Simulation summary

Crystal, System, Functional, Remark, Electronic contribution to the permittivity along a, Optical dielectric constant along the b axis, ε∞ (E ∥ c)
"(Nd, Al) co-substituted perovskite CaTiO3 (1 Nd on Ca sites and 1 Al on Ti sites per 8 formula units)", "SG P1, 1 SQS cell, unstressed, pc axes a ≤ b ≤ c", LDA, the same calculation in PBEsol on the r2SCAN+rVV10 structure missed its lab check, 5.93, 5.97, 5.91
"BaTiO3 perovskite, 4 Ba replaced by K and 4 Ti replaced by Ta, 8 formula units", "unstressed Cc phase, one quasi-random configuration, a ≤ b ≤ c in the pseudocubic frame", PBEsol, the same calculation in PBEsol on the r2SCAN+rVV10 structure missed its lab check, 5.65, 5.52, 5.52
K-site-substituted KTaO3 in the perovskite structure (4 Na per 8 f.u.), "one quasi-random cell, stress-free, space group Pmmm, pseudocubic axes a ≤ b ≤ c", LDA, the same calculation in PBEsol on the r2SCAN+rVV10 structure missed its lab check; functionals give different space groups, 5.37, 5.38, 5.39
rocksalt MgO/ZnO (110) superlattice, "2 and 1 cation planes in turn, stress-free, space group Immm, pseudocubic axes a ≤ b", PBEsol on r2SCAN+rVV10 geometries, this method missed its lab check, 3.73, 3.73, 3.86
8-formula-unit perovskite SrZrO3 cell containing 2 K substituted for Sr and 1 vacant O site, "lowest-energy configuration found, zero stress, space group Pm, pseudocubic axes with a ≤ b ≤ c", PBEsol, the same calculation in PBEsol on the r2SCAN+rVV10 structure missed its lab check, 4.53, 4.59, 4.49
rutile TiO2 with 3 V for Ti and 1 Li for Ti in 16 formula units, "lowest arrangement found, stress-free, space group P1, the ideal rutile cell's axes a ≤ b", PBEsol on r2SCAN+rVV10 geometries, this method missed its lab check, 7.14, 7.14, 8.24
"(Sc + P)-doped rutile TiO2 (16-f.u. cell, Ti sites substituted with 1 Sc and 1 P)", "lowest arrangement found, stress-free, space group Fmmm, the ideal rutile cell's axes a ≤ b", LDA, the same calculation in PBEsol on the r2SCAN+rVV10 structure missed its lab check, 6.97, 6.97, 8.28
Ta-site-substituted KTaO3 in the perovskite structure (1 Nb per 8 f.u.), "space group R3m, zero stress, pseudocubic axes with a ≤ b ≤ c", PBEsol, the same calculation in PBEsol on the r2SCAN+rVV10 structure missed its lab check, 5.53, 5.53, 5.53
Ruddlesden-Popper phase Ba4Hf3O10, "(001) film strained biaxially by +2%, Cmce (formerly Cmca), ideal RP cell axes, a ≤ b", PBEsol, the same calculation in PBEsol on the r2SCAN+rVV10 structure missed its lab check; functionals give different space groups, 4.55, 4.55, 4.62
perovskite SrHfO3 with 1 Ge for Hf in 8 formula units, "stress-free, space group P-1, pseudocubic axes a ≤ b ≤ c", PBEsol, the same calculation in PBEsol on the r2SCAN+rVV10 structure missed its lab check; functionals give different space groups, 4.44, 4.45, 4.46
Ruddlesden-Popper Ca4Hf3O10, "(001) film at 0% biaxial strain, space group P21/c, the ideal Ruddlesden-Popper cell's axes a ≤ b", PBEsol on r2SCAN+rVV10 geometries, this method missed its lab check; the Ruddlesden-Popper cell can't hold tilts that may lower it, 4.27, 4.27, 4.21
Sr-site-substituted SrTiO3 in the perovskite structure (1 Pb per 8 f.u.), "stress-free, space group R3, pseudocubic axes a ≤ b ≤ c", LDA, the same calculation in PBEsol on the r2SCAN+rVV10 structure missed its lab check, 6.44, 6.44, 6.44
perovskite PbTiO3, "(111) film at +2% biaxial strain, space group Cm, pseudocubic axes a ≤ b ≤ c", LDA, the same calculation in PBEsol on the r2SCAN+rVV10 structure missed its lab check, 7.55, 7.55, 7.31
perovskite BaZrO3 with 1 In_Zr and 1 Nb_Zr substitutions in 8 formula units, "zero-stress geometry in P-1, lowest-energy atomic arrangement found, axes chosen so that apc ≤ bpc ≤ cpc", PBEsol on r2SCAN+rVV10 geometries, this method missed its lab check; its symmetry isn't settled, 4.97, 4.97, 4.95
"(Y, Al) co-substituted perovskite BaTiO3 (2 Y on Ba sites and 2 Al on Ti sites per 8 formula units)", "a single stress-free quasirandom cell with Cm symmetry, pseudocubic lattice constants a ≤ b ≤ c", PBEsol on r2SCAN+rVV10 geometries, this method missed its lab check, 5.79, 5.79, 5.53
"(Bi + Ta)-doped rutile TiO2 (16-f.u. cell, Ti sites substituted with 1 Bi and 1 Ta)", "most stable configuration found, cell and ions fully relaxed, P1 symmetry, ideal rutile axes (a ≤ b)", PBEsol on r2SCAN+rVV10 geometries, this method missed its lab check; the rutile cell can't hold a distortion that may lower it, 7.33, 7.33, 8.59
(001) superlattice composed of the perovskites SrTiO3 and SrZrO3, "1/3 SL, zero-stress cell, space group 7 (Pc), pseudocubic frame, a ≤ b", LDA, the same calculation in PBEsol on the r2SCAN+rVV10 structure missed its lab check, 4.82, 4.82, 4.90
"(Na, F) co-substituted perovskite BaZrO3 (1 Na on Ba sites and 1 F on O sites per 8 formula units)", "most favourable arrangement found, vanishing stress tensor, Amm2, pseudocubic setting with a ≤ b ≤ c", PBEsol, the same calculation in PBEsol on the r2SCAN+rVV10 structure missed its lab check; its symmetry isn't settled, 4.82, 4.82, 4.68
"CaTiO3 perovskite, 1 Ca replaced by K and 1 Ti replaced by Ta, 8 formula units", "SG P1, 1 SQS cell, unstressed, pc axes a ≤ b ≤ c", PBEsol on r2SCAN+rVV10 geometries, this method missed its lab check, 6.10, 6.00, 6.02
"(In, F) co-substituted perovskite SrZrO3 (1 In on Zr sites and 1 F on O sites per 8 formula units)", "most favorable arrangement found, cell and ions relaxed, space group P1, referred to pseudo-cubic axes a ≤ b ≤ c", PBEsol on r2SCAN+rVV10 geometries, this method missed its lab check, 4.55, 4.55, 4.44
perovskite-phase KTaO3, "(111) epitaxial film at a biaxial misfit strain of -2%, R-3m phase, pseudocubic axes chosen so that a ≤ b ≤ c", PBEsol, the same calculation in PBEsol on the r2SCAN+rVV10 structure missed its lab check, 5.43, 5.43, 5.43
"(Sr, Zr) co-substituted perovskite BaTiO3 (4 Sr on Ba sites and 4 Zr on Ti sites per 8 formula units)", "SG P1, 1 SQS cell, unstressed, pc axes a ≤ b ≤ c", PBEsol on r2SCAN+rVV10 geometries, this method missed its lab check, 5.30, 5.27, 5.23
perovskite SrZrO3 with 1 Zn_Zr and 2 Ta_Zr substitutions in 8 formula units, "zero-stress geometry in P-1, lowest-energy atomic arrangement found, axes chosen so that apc ≤ bpc ≤ cpc", PBEsol on r2SCAN+rVV10 geometries, this method missed its lab check, 4.71, 4.69, 4.70
Ca-site-substituted CaTiO3 in the perovskite structure (1 Zn per 8 f.u.), "zero-stress geometry, space group Pm, pseudocubic axes labelled so that a ≤ b ≤ c", PBEsol, the same calculation in PBEsol on the r2SCAN+rVV10 structure missed its lab check, 6.19, 6.12, 5.71